Computed values

When the etch step (*Si)(*SiF)2SiF + H2O(g) + H2O(g) → (*Si)(*SiF)2Si(OH) + HF(g) + H2O(g) (H2O replacing F, with a second H2O as the proton's relay) on F-terminated Si(110) (one F per surface Si atom) (simulation cell of 1.25 nm²) is calculated with transition-state theory on r2SCAN+rVV10 (remark: this method missed its lab check on barriers; a higher saddle may lie on the way; the products lie above the transition state), the log10(k/s⁻¹) for barrier crossing from the adsorbed state at 25 °C is -2.0, the log10(k/s⁻¹) for barrier crossing from the adsorbed state at 250 °C is 3.9 and the log10(k/s⁻¹) for barrier crossing from the adsorbed state at 600 °C is 7.0.